Computed values

r2SCAN+rVV10 run on K5HCl4 (space group R-3m) finished: mean K Bader volume = 21.9 Å³, mean H Bader volume = 24.0 Å³, mean Cl Bader volume = 38.7 Å³
DFT-r2SCAN run on Ce2Tc2Ge2C (space group C2/m) finished: mean Ce Bader volume = 20.7 Å³, mean Tc Bader volume = 18.5 Å³, mean Ge Bader volume = 21.0 Å³, mean C Bader volume = 12.7 Å³
DFT-r2SCAN run on C15 Mn2Dy finished: mean Dy Bader volume = 18.7 Å³, mean Mn Bader volume = 20.5 Å³
DFT-r2SCAN run on ZrPbO3 (space group P21/c) finished: mean Pb Bader volume = 22.4 Å³, mean Zr Bader volume = 10.2 Å³, mean O Bader volume = 14.2 Å³
DFT-r2SCAN run on CoAgSe2 (space group R-3m) finished: mean Ag Bader volume = 25.4 Å³, mean Co Bader volume = 10.2 Å³, mean Se Bader volume = 22.4 Å³
DFT-r2SCAN run on Al12MgSc3 (space group P4/mmm) finished: mean Sc Bader volume = 11.5 Å³, mean Mg Bader volume = 5.7 Å³, mean Al Bader volume = 19.5 Å³
DFT-r2SCAN run on Rh3PdB2 (space group C2/m) finished: mean Rh Bader volume = 14.8 Å³, mean Pd Bader volume = 15.8 Å³, mean B Bader volume = 6.4 Å³
DFT-r2SCAN run on ZnCoLa2N (space group P4/mmm) finished: mean La Bader volume = 22.9 Å³, mean Co Bader volume = 17.5 Å³, mean Zn Bader volume = 26.2 Å³, mean N Bader volume = 12.5 Å³
r2SCAN+U run on NiTlO3 (space group Pnma) finished: mean Tl Bader volume = 14.4 Å³, mean Ni Bader volume = 7.5 Å³, mean O Bader volume = 10.6 Å³
r2SCAN+rVV10 run on BiCeLiS4 (space group Imma) finished: mean Li Bader volume = 4.2 Å³, mean Ce Bader volume = 18.4 Å³, mean Bi Bader volume = 21.5 Å³, mean S Bader volume = 34.0 Å³
DFT-r2SCAN run on Ca2Ag2In (space group Immm) finished: mean Ca Bader volume = 15.7 Å³, mean Ag Bader volume = 29.7 Å³, mean In Bader volume = 35.4 Å³
DFT-r2SCAN run on Zr5Ru6Ga (space group Immm) finished: mean Zr Bader volume = 12.7 Å³, mean Ru Bader volume = 20.5 Å³, mean Ga Bader volume = 14.1 Å³
DFT-r2SCAN run on Rh6Mg5Ca (space group Immm) finished: mean Ca Bader volume = 11.1 Å³, mean Mg Bader volume = 5.3 Å³, mean Rh Bader volume = 24.7 Å³
DFT-r2SCAN run on Mo4Ta3Ti2 (space group P-3m1) finished: mean Ti Bader volume = 10.3 Å³, mean Ta Bader volume = 17.2 Å³, mean Mo Bader volume = 19.0 Å³
DFT-r2SCAN run on HfSb (space group P63/mmc) finished: mean Hf Bader volume = 16.4 Å³, mean Sb Bader volume = 33.3 Å³
DFT-r2SCAN run on FeMn2N2 (space group I4/mmm) finished: mean Mn Bader volume = 8.9 Å³, mean Fe Bader volume = 12.9 Å³, mean N Bader volume = 10.3 Å³
DFT-r2SCAN run on Pt3Sc2Ge2 (space group Pbam) finished: mean Sc Bader volume = 10.8 Å³, mean Pt Bader volume = 22.1 Å³, mean Ge Bader volume = 14.9 Å³
DFT-r2SCAN run on ReIn6O12 (space group R-3) finished: mean In Bader volume = 11.9 Å³, mean Re Bader volume = 9.5 Å³, mean O Bader volume = 12.8 Å³
DFT-r2SCAN run on BaCa2Mg2Sn2 (space group R-3m) finished: mean Ba Bader volume = 32.9 Å³, mean Ca Bader volume = 16.4 Å³, mean Mg Bader volume = 15.4 Å³, mean Sn Bader volume = 60.8 Å³
r2SCAN+rVV10 run on Au2SrBaAs2 (space group P-3m1) finished: mean Ba Bader volume = 26.1 Å³, mean Sr Bader volume = 18.6 Å³, mean Au Bader volume = 27.4 Å³, mean As Bader volume = 27.1 Å³
DFT-r2SCAN run on Al2Cu5Pd (space group Pbam) finished: mean Pd Bader volume = 19.0 Å³, mean Cu Bader volume = 13.3 Å³, mean Al Bader volume = 7.2 Å³
r2SCAN+rVV10 run on C11H14ClN3O (space group P21) finished: mean C Bader volume = 9.5 Å³, mean H Bader volume = 4.8 Å³, mean O Bader volume = 17.3 Å³, mean N Bader volume = 14.4 Å³, mean Cl Bader volume = 34.6 Å³
DFT-r2SCAN run on Ba2MgF6 (space group P21/c) finished: mean Ba Bader volume = 24.2 Å³, mean Mg Bader volume = 4.3 Å³, mean F Bader volume = 16.3 Å³
DFT-r2SCAN run on V7S8 (space group P-1) finished: mean V Bader volume = 10.2 Å³, mean S Bader volume = 21.6 Å³
DFT-r2SCAN run on IrCoHf2Sb2 (space group Pm) finished: mean Hf Bader volume = 14.4 Å³, mean Co Bader volume = 16.1 Å³, mean Ir Bader volume = 24.2 Å³, mean Sb Bader volume = 24.2 Å³
r2SCAN+rVV10 run on C14H15N3O4 (space group P-1) finished: mean C Bader volume = 9.2 Å³, mean H Bader volume = 5.0 Å³, mean O Bader volume = 16.8 Å³, mean N Bader volume = 13.7 Å³
DFT-r2SCAN run on La2PN4 (space group Pnma) finished: mean La Bader volume = 18.5 Å³, mean P Bader volume = 3.4 Å³, mean N Bader volume = 14.6 Å³
DFT-r2SCAN run on NbTi3Zr (space group C2/m) finished: mean Zr Bader volume = 21.1 Å³, mean Ti Bader volume = 15.7 Å³, mean Nb Bader volume = 25.4 Å³
DFT-r2SCAN run on Fe3Al (space group I4/mmm) finished: mean Fe Bader volume = 13.7 Å³, mean Al Bader volume = 7.5 Å³
r2SCAN+U run on FeMnLa2O6 (space group P-1) finished: mean La Bader volume = 17.4 Å³, mean Mn Bader volume = 6.6 Å³, mean Fe Bader volume = 8.3 Å³, mean O Bader volume = 11.6 Å³
DFT-r2SCAN run on GaMgCa4 (space group C2/c) finished: mean Ca Bader volume = 21.0 Å³, mean Mg Bader volume = 72.5 Å³, mean Ga Bader volume = 48.2 Å³
DFT-r2SCAN run on Sn2In4Ba3 (space group C2/m) finished: mean Ba Bader volume = 31.1 Å³, mean In Bader volume = 35.2 Å³, mean Sn Bader volume = 42.5 Å³